Calculated properties

Si–N bond cleavage in the silicon oxynitride cluster model Si(OSiH3)2(NH2)-NHSiH3 by H2F3⁻ in aqueous solution (3 further explicit waters, etchant at 1 mol/L, associative path) was studied in ωB97M-V/SMD//B3LYP-D4 (remark: this method missed its lab check), where its electronic complexation energy (reactant complex minus separated reactants) equals -54.5 kJ mol⁻¹, its electronic energy of the first transition state (Si-F bond formation) relative to the separated reactants equals -57.8 kJ mol⁻¹, its relative electronic energy of the first intermediate (adduct, separated reactants = 0) equals -119.5 kJ mol⁻¹, its electronic energy of the second transition state (hydrogen transfer) with respect to the isolated reactants equals -93.9 kJ mol⁻¹, its electronic energy ΔE of intermediate 2 (adduct) referenced to the free reactants equals -99.8 kJ mol⁻¹ and its electronic energy of TS3 (Si–F bond formation) relative to separated reactants equals -80.7 kJ mol⁻¹.
F⁻-induced Si–O bond scission in the SiO2 model cluster Si(OSiH3)F2-OSiH3 in water (no further explicit waters, etchant at 1 mol/L, associative path) was studied in ωB97M-V/SMD//B3LYP-D4 (remark: this method missed its lab check; with so few waters the separated reactants lie too high, so the etchant seems too reactive), where its electronic complexation energy (reactant complex minus separated reactants) equals -2.4 kJ mol⁻¹, its electronic energy of the first transition state (Si-F bond formation) relative to the separated reactants equals -4.0 kJ mol⁻¹, its electronic energy of INT (adduct) relative to infinitely separated reactants equals -130.5 kJ mol⁻¹ and its ΔE_elec of the product complex vs. separated reactants equals 2.3 kJ mol⁻¹.